DFT results

When a neutral Ti-on-In antisite in Ti4ZnInO2 (P-6m2) (32-atom cell, from the pure elements) is calculated with DFT-HSE06 (remark: doubtful: it includes the strain energy of another functional's geometry), the energy of formation is -0.87 eV.
We ran MACE-MPA-0 (machine-learned potential) on the point defect Cu_Te⁰ in Cu3ZnTe4 (P-43m) (32-atom cell, from the pure elements) and found that its energy of formation is 1.71 eV.
We ran DFT-HSE06 on the point defect B_i⁰ in Ti2Ni3Cu3 (R32) (32-atom cell, from the pure elements) (remark: doubtful: it includes the strain energy of another functional's geometry) and found that its energy of formation is 1.02 eV.
We ran DFT-HSE06 on the point defect v_In⁰ (site 1 of 2) in La2YIn3Te6 (C2/m) (36-atom cell, from the pure elements) (remark: doubtful: it includes the strain energy of another functional's geometry) and found that its energy of formation is 0.57 eV.
We ran DFT (LDA) on the point defect Ge_Sn⁰ (next to 4 Ge) in Sn2Si5C2Ge5 (P1) (28-atom cell, from the pure elements) (remark: doubtful: it includes the strain energy of another functional's geometry) and found that its energy of formation is -0.40 eV.
When the point defect v_Cd⁰ (site 4 of 6) in Cd6STe5 (P3m1) (36-atom cell, from the pure elements) is calculated with WC (remark: doubtful: it includes the strain energy of another functional's geometry), the energy of formation is 2.34 eV.
We ran optB86b-vdW on a neutral Zr-on-Ge antisite in Zr4GeP2 (P21/m) (28-atom cell, from the pure elements) (remark: doubtful: it includes the strain energy of another functional's geometry) and found that its energy of formation is 3.44 eV.
When a neutral La vacancy in La2Zn3GaGe4 (P-4m2) (30-atom cell, from the pure elements) is calculated with DFT-r2SCAN (remark: doubtful), the energy of formation is 2.91 eV.
We ran PET-OMat-S (machine-learned potential) on the point defect Ni_Ag⁰ in Ag2Cu3NiSn2 (Pmm2) (32-atom cell, from the pure elements) and found that its energy of formation is -0.28 eV.
When the point defect v_Sn⁰ (4-fold site) in PdAu3In3Sn3 (P3m1) (30-atom cell, from the pure elements) is calculated with PET-OMat-S (machine-learned potential), the energy of formation is 1.00 eV.
When the point defect Pb_Bi⁰ in PbBi2Po4 (R-3m) (28-atom cell, from the pure elements) is calculated with r2SCAN+SOC (remark: doubtful: it includes the strain energy of another functional's geometry), the energy of formation is -0.29 eV.
When a neutral N vacancy (next to 3 Hf and 3 Zr) in HfZr2TaN4 (P3m1) (32-atom cell, from the pure elements) is calculated with DFT-HSE06 (remark: doubtful: it includes the strain energy of another functional's geometry), the energy of formation is 3.36 eV.